Simulation summary

Formula; Space group; Theory; E_surf [J/m^2]
ScAlCO(01-12) slab; R-3m; DFT-r2SCAN; 1.60